First-principles data

Q: What does HSE06//r2SCAN+rVV10 give for the removal of one surface atom as GeCl2(g) on H-passivated Ge(111) slab, one H per top Ge atom, with 3.2 HCl per square nanometre adsorbed on it (1.25 nm² slab cell) (remark: not checked against measurements; a rebuilt layer, which a real surface needn't reach; an upper bound)?
A: The energy required for removal at the least strongly held site found, any ligands being taken from the surface is 2.90 eV.

Q: What does rev-vdW-DF2//r2SCAN+rVV10 give for the removal of one surface atom as SiBr(g) on Br-substituted H/4H-SiC(0001) (one H atop each outermost Si, 3.1 H per nm² replaced) (0.98 nm² slab cell) (remark: not checked against measurements; an upper bound; on the hexagonally stacked one of this polytype's two terraces)?
A: The energy required for removal at the least strongly held site found, any ligands being taken from the surface is 9.17 eV.